Calculated properties

At the r2SCAN meta-GGA level, an O atom (bonded to 1 In, 1 Ga and 1 Zn; 3.82 Å from the defect) at an O vacancy (charge +2; the missing O was bonded to 1 In, 1 Ga and 2 Zn; nearest metals In at 2.2 Å, Ga at 2.4 Å, Zn at 2.4 Å, Zn at 2.5 Å and In at 3.6 Å) in amorphous InGaZnO₄ quenched at 270 K/ps (remark: such values missed their lab check; a learned potential made the glass; the sign means little, as η is near 1) shows a ¹⁷O C_Q of -4.47 MHz and a η (EFG) of 0.93.

At the DFT (PBEsol) level, a 3-atom Al cluster on θ-TaN(0001), with a full layer of NH in the places of the next N (lowest form found, unreacted with the surface) (remark: the same calculation in r2SCAN+rVV10 missed its lab check; an idealized termination) shows an energy gain per atom on clustering of isolated adatoms (positive if clustering is favourable) of -0.47 eV, a single-atom removal energy, referenced to an isolated adatom on the surface of -0.81 eV, a per-atom energy with the bulk metal as zero of 0.50 eV and an average binding energy per atom of the supported cluster, free-atom reference (positive = bound) of 3.31 eV.

According to r2SCAN on HSE06 geometries, a H interstitial in ZB GaAs (charge 0, spin 1/2, about C3v symmetry, nucleus: As with 4 Ga at 2.43 to 2.46 Å, 3.63 Å from the atom with the most spin, mean of 3 alike) (remark: this charge is never the stable one; the isotropic part lacks core polarization; in a test radical the isotropic part was over 25% off the all-electron value) has an isotropic part of the ⁷⁵As hyperfine interaction of 55.9 MHz and a ⁷⁵As anisotropic hyperfine constant b (A∥ = a + 2b) of -1.18 MHz.

At the PBEsol on r2SCAN geometries level, an extra Zn atom in borosilicate glass with four B to 15 Si (charge +2, Fermi level at mid-gap, mean over cells' lowest sites) (remark: not checked against measurements; the glass is a bond-switching model) shows a formation energy in the Zn-rich limit (bulk Zn reference) of 3.27 eV and a solution energy relative to a free Zn atom of 1.69 eV.

At the r2SCAN-D4//ωB97X-D3(BJ) level, the gas-phase dissociative electron attachment e⁻ + SeCl(NEtMe) → SeCl⁻ + NEtMe (remark: not checked against measurements) shows a thermodynamic energy threshold E_thr at 0 K of -0.16 eV.

According to r2SCAN meta-GGA, w-Al₀.₆₇Sc₀.₃₃N:La with La at 8.33% of cation sites ((0001) film, equibiaxial strain +3%, one SQS realization, cell contents Al₂₈Sc₁₆La₄N₄₈) (remark: the same calculation in r2SCAN+rVV10 missed its lab check) has a kt2 (electromechanical coupling) of 29.1 %.

According to r2SCAN meta-GGA, a vacancy of O in alpha-Al2O3 (space group R-3c) (in its lowest form at each charge) (remark: not checked against measurements) has a defect relaxation volume for q = 0 of -1.0 Å^3, a slope of the defect formation energy versus biaxial strain in the (001) plane (tensile positive) for charge state 0 of 28 meV/%, a dE_f/dε for uniaxial stress ∥ [100] (ε > 0 in tension, q = 0, min. over orientations) of -6 meV/% and a strain sensitivity of the defect formation energy under [100] uniaxial tensile stress, signed maximum over orientations (q = 0) of 18 meV/%.

At the r2SCAN+rVV10 level, adsorbed H₂ on the O-terminated TiN(111) surface, where O fully occupies the next N layer and every third O carries one H (molecular adsorbate, areal density 1.08 nm⁻²) (remark: an idealized termination) shows a deformation energy of the surface of 0.00 eV, a molecular deformation energy on adsorption of 0.00 eV, an interaction energy of adsorbate and substrate frozen in their adsorbed geometries of -0.08 eV, an adsorption energy contribution from nonlocal vdW correlation of -0.04 eV, a ΔZPE of adsorption of 0.06 eV and a harmonic wavenumber of the highest-frequency adsorbate mode of 4347 1/cm.

According to HSE06-D3(BJ)//r2SCAN+rVV10, the reaction O-H* + HfCl4 → O-HfCl3* + HCl at a full inhibitor layer of dichlorodimethylsilane (bound by SiMe2Cl2 + H* → SiC2H6Cl* + HCl; 2.8 per nm²) on amorphous SiO₂ with 4.1 OH/nm² (cell footprint 1.45 nm²) (remark: not checked against measurements; one patch of a glass that a learned potential made; the slab has a lower form) has a transition-state energy relative to the separated reactants of 0.18 eV, an activation barrier relative to the adsorbed state of 0.81 eV, an inhibitor-induced shift in transition-state energy (inhibited minus uninhibited surface, each at its best site) of 0.92 eV, a reaction energy before product desorption, relative to the separated reactants of -0.20 eV and a ΔE, separated reactants → separated products of 0.20 eV.

At the optB88-vdW//rev-vdW-DF2 level, Ni(EtCp) adsorbed on Ni/Si-terminated NiSi(111) (remark: the same calculation in rev-vdW-DF2 missed its lab check) shows a formation energy, ΔE_form, using solid Ni, CH₄ gas and H₂ gas as references of 4.93 eV.

At the detailed balance with unit sticking on RPBE//rev-vdW-DF2 level, ZnI2 adsorbed on Mo(110) (remark: the same calculation in rev-vdW-DF2 missed its lab check on binding energies; a bond is so stretched that an adsorbate may be little more than its pieces; some starts fell apart, so it may be short-lived) shows a common logarithm of the desorption rate coefficient k_des in s⁻¹ at 200 °C of -7.7, a common logarithm of the desorption rate coefficient k_des in s⁻¹ at 300 °C of -3.6 and a common logarithm of the desorption rate coefficient k_des in s⁻¹ at 400 °C of -0.7.

At the DFT (PBEsol) level, the band of the Ge-O stretch of O bonded to Ge and Hf (mixed with the Hf-O stretch of O bonded to Ge and Hf; the higher in wavenumber of 2 such; one mode per cell) at the reacting site after the step O-H* + Hf(NMe2)4 → O-Hf(NMe2)3* + HNMe2 on (2×1)-reconstructed Ge(100) surface with each dimer capped by one OH and one H and all OH on the same side of the row (cell covering 1.3 square nanometres) (remark: not checked against measurements; the product may have lower forms) shows an infrared intensity per cell for polarization perpendicular to the surface of 230 km/mol.

At the ωB97M-V//ωB97X-D3(BJ) level, the process SrF(g) + e⁻ → Sr(g) + F⁺(g) + 2e⁻ (remark: not checked against measurements) shows a thermodynamic energy threshold E_thr at 0 K of 22.82 eV.

According to r2SCAN+rVV10, a supported Co_2 cluster on a single layer of MoSe₂ (remark: this method missed its lab check; reactions weren't searched for, so a lower one may exist) has an energy difference E(surface bonds broken) − E(lowest intact form) of -0.31 eV.

According to r2SCAN + T-matrix and Boltzmann transport, a Cr-on-Si substitution in 4H-SiC (space group No. 186) (4H, Si(h) site, neutral charge state, 2 unpaired electrons, defect concentration 1×10²⁰ cm⁻³) (remark: this method missed its lab check; leaves out scattering by the defect's spin or reorientation) has a mean phonon-defect scattering rate at 2 THz (force-constant perturbation only) of 0.068 ns⁻¹, a mean phonon-defect scattering rate at 3 THz (force-constant perturbation only) of 0.34 ns⁻¹, a mean phonon-defect scattering rate at 4 THz (force-constant perturbation only) of 1.1 ns⁻¹, a mean phonon-defect scattering rate at 6 THz (force-constant perturbation only) of 6.6 ns⁻¹, a mean phonon-defect scattering rate at 8 THz (force-constant perturbation only) of 49 ns⁻¹ and a mean phonon-defect scattering rate at 12 THz (force-constant perturbation only) of 37 ns⁻¹.

According to DD-PBE0 on HSE06 geometries, B on Si's site next to a vacancy of Si in zinc-blende SiGe (space group F-43m) (an ordered alloy, charge 0, spin 1/2, about Cs symmetry, nucleus: Ge with 3 Si at 2.41 to 2.46 Å, 3.7 Å from the atom with the most spin, mean of 2 alike) (remark: rough, as it's sensitive to the k-mesh; the isotropic part lacks core polarization) has an isotropic ⁷³Ge hyperfine constant of -33.5 MHz and a uniaxial part (A∥ − A_iso)/2 of the Ge-73 hyperfine tensor of -2.70 MHz.

According to r2SCAN-D4//ωB97X-D3(BJ), the gas-phase ion-pair formation e⁻ + MoCp(OMe) → MoCp⁺ + OCH3⁻ + e⁻ (remark: not checked against measurements) has a thermodynamic energy threshold E_thr at 0 K of 9.24 eV.

At the scalar-relativistic CCSD(T) level, a two-atom system of uncharged Mn and Cd in free space (lowest-energy state found, with respect to the isolated atoms) (remark: not checked against measurements) shows a V(r = 0.3 Å) of 7756.9 eV, a V(r = 0.35 Å) of 5218.7 eV, a V(r = 0.4 Å) of 3639.6 eV, a V(r = 0.45 Å) of 2622.5 eV, a V(r = 0.5 Å) of 1939.3 eV and a V(r = 0.6 Å) of 1044.9 eV.

At the transition-state theory on optB88-vdW//r2SCAN+rVV10 level, the reaction WCl5 → WCl4* + Cl* at a full inhibitor layer of butanethiol (bound by BuSH → C4H9* + S* + ½ H2; 2.7 per nm²) on W(110) (clean surface) (cell footprint 1.48 nm², gas pressure set to 10 Pa) (remark: not checked against measurements; from a constrained structure, not a true saddle; the inhibitors move aside, over an unknown barrier; the rate leaves out the wait in a deeper state, so may be far too fast; the top may be a constrained point on the way into the layer; with estimated vibrations) shows a log10 of the rate constant of the reverse reaction in s⁻¹ at 400 °C of 2.9.

At the rev-vdW-DF2 with HSE06 band edges level, a Ga-on-Ti substitution in tetragonal perovskite TiBaO₃ (atoms exchanged with reservoirs of the pure elements) (remark: the perfect host is probably unstable at 0 K; not checked against measurements) shows an energy of defect formation with the Fermi level at the gap centre of 4.94 eV and a q minimizing the formation energy E_f(q) at E_F = E_g/2 above the VBM of -1 e.

According to HSE06 hybrid DFT, a complex of a Mg-on-In substitution and a F-on-O substitution in cubic In₂O₃ (charge +1, spin 1/2, on the In site with 6 O at a mean 2.18 Å, about C1 symmetry, nucleus: F with 1 Mg at 2.14 Å and 3 In at 2.23 to 2.42 Å, part of the defect, 3.02 Å from the atom with the most spin) (remark: in a test radical the isotropic part was over 25% off the all-electron value) has a smallest-magnitude principal value of the ¹⁹F hyperfine tensor of 6.79 MHz, a ¹⁹F principal hyperfine coupling constant (intermediate in magnitude) of -9.09 MHz, a largest-magnitude principal value of the ¹⁹F hyperfine tensor of -9.21 MHz and a core-polarization contribution to the isotropic ¹⁹F hyperfine constant of -2.09 MHz.

According to CCSD(T)//ωB97X-D3(BJ), dissociative electron attachment to gas-phase CH₂I yielding H⁻ and CHI (remark: not checked against measurements; a ground state's spin is unsure; spin-contaminated) has a thermodynamic energy threshold E_thr at 0 K of 3.67 eV.

According to ωB97M-V//ωB97X-D3(BJ), the gas-phase dissociative electron attachment e⁻ + Sc(vinyl)Cl2 → Sc(vinyl)Cl⁻ + Cl (remark: not checked against measurements) has a thermodynamic energy threshold E_thr at 0 K of 4.34 eV.

At the rev-vdW-DF2//r2SCAN+rVV10 level, the removal of one surface atom as PtI2(g) on initially unpassivated platinum (111) surface with iodine adsorbed to an areal density of 7.5 atoms/nm² (simulation cell with a 0.80 nm² cross-section parallel to the surface) (remark: not checked against measurements; a rebuilt layer, which a real surface needn't reach; an upper bound) shows an E_removal (easiest site found, any ligands from the surface) of 3.25 eV.